{"formula": "TaW2SnS8", "case": "Se substitutional on S (SeS) (next to 3 W) in a sheet, on 1 of 32 sublattice sites", "xc": "DFT (PBEsol)", "substitutional energy [eV]": 0.43}
{"formula": "triclinic Na4NiTeO6", "sg": "P-1", "case": "neutral O-site vacancy (VO) (site 3 of 6), 48-site supercell", "xc": "DFT (r2SCAN)", "net magnetic moment of the simulation cell (spin only) [μ_B]": 8, "largest on-site spin moment [μ_B]": 1.666}